Calculated properties

At the r2SCAN+rVV10 level, tetragonal Tl9BiTe6(110) (No. 87) shows a surface energy σ of 0.31 J/m2.

At the r²SCAN level, hexagonal AgInS2(11-20) (No. 186) shows a surface energy σ of 0.40 J/m2.

At the r²SCAN level, tetragonal Li3Be2(PO4)F4(101) (No. 81) shows a surface energy σ of 0.67 J/m2.

At the GGA-PBEsol level, orthorhombic Ti3Nb2Fe3Ru2Sb5(010) (No. 44) shows a surface energy σ of 1.79 J/m2.

According to GGA-PBEsol, the (101) surface of MgV2Pd2 (I4/mmm) has a surface energy σ of 1.87 J/m2.

According to r²SCAN, rhombohedral Sc2SeS(01-18) (No. 160) has a surface energy σ of 1.00 J/m2.

At the r²SCAN level, hexagonal SrF2(10-11) (No. 189) shows a surface energy σ of 0.70 J/m2. Measurements on SrF2 (fluorite, Fm-3m) find a surface energy of 0.42 J/m² (controlled cleavage).

According to r2SCAN+rVV10, the (10-1) surface of NO2 (P-1) has a surface energy σ of 0.19 J/m2.

At the r2SCAN+rVV10 level, the (013) surface of InSn3Sb (Imma) shows a surface energy σ of 0.68 J/m2.

According to r²SCAN, triclinic Ba6Bi2O11(1-21) (No. 1) (remark: perhaps lowered by a distortion) has a surface energy σ of 0.76 J/m2.

According to r²SCAN, hexagonal Co3Ru(10-11) (No. 187) has a surface energy σ of 2.41 J/m2.

At the r²SCAN level, trigonal Co2Pd(0001) (No. 164) shows a surface energy σ of 1.64 J/m2.

According to r²SCAN, the (20-1) surface of SiB12C2 (Cm) has a surface energy σ of 2.54 J/m2.

According to r²SCAN, monoclinic Mn2SiO5(100) (No. 15) (remark: perhaps lowered by a distortion) has a surface energy σ of 1.08 J/m2.

At the r²SCAN level, cubic Si17As12(100) (No. 216) shows a surface energy σ of 0.46 J/m2.

At the r2SCAN+rVV10 level, tetragonal Th2GaAs(100) (No. 141) shows a surface energy σ of 1.11 J/m2.

At the r2SCAN+rVV10 level, chalcopyrite CdSnAs2(312) shows a surface energy σ of 0.79 J/m2.

According to r2SCAN+rVV10, monoclinic GeTeSe(101) (No. 11) has a surface energy σ of 0.32 J/m2.

At the r²SCAN level, the (001) surface of MnFeB (C2/m) shows a surface energy σ of 2.33 J/m2.

According to r²SCAN, the (111) surface of Pb2TiReO6 (C2/m) has a surface energy σ of 1.00 J/m2.

At the r2SCAN+rVV10 level, the (011) surface of InSn2Sb (Pmmn) shows a surface energy σ of 0.68 J/m2.

At the r²SCAN level, monoclinic Rh3O4F(010) (No. 8) shows a surface energy σ of 1.57 J/m2.

According to GGA-PBEsol, zinc-blende MnN(331) (nonmagnetic calculation) has a surface energy σ of 1.70 J/m2.

At the r2SCAN+U level, monoclinic La6Cr6O17(114) (No. 5) (remark: may be polar) shows a surface energy σ of 1.37 J/m2.

According to r2SCAN+rVV10, orthorhombic Ca5P3(130) (No. 63) has a surface energy σ of 0.63 J/m2.

According to r2SCAN+rVV10, tetragonal Cu3FeIn2Te6(103) (No. 115) (remark: may be polar) has a surface energy σ of 0.49 J/m2.

At the r2SCAN+rVV10 level, the (0001) surface of Cr2Mn (P-3m1) shows a surface energy σ of 2.26 J/m2.

According to r2SCAN+U, the (100) surface of SrGdMnFeO6 (P21) has a surface energy σ of 1.41 J/m2.

At the r2SCAN+rVV10 level, triclinic CdBr3Cl2(1-10) (No. 2) shows a surface energy σ of 0.19 J/m2.

At the GGA-PBEsol level, orthorhombic LiFe2Mo3N6(012) (No. 63) shows a surface energy σ of 2.06 J/m2.

According to r²SCAN, cubic Ni9Rh4In3(211) (No. 215) has a surface energy σ of 1.76 J/m2.

According to r²SCAN, rhombohedral La2Pd17(10-11) (No. 166) has a surface energy σ of 1.44 J/m2.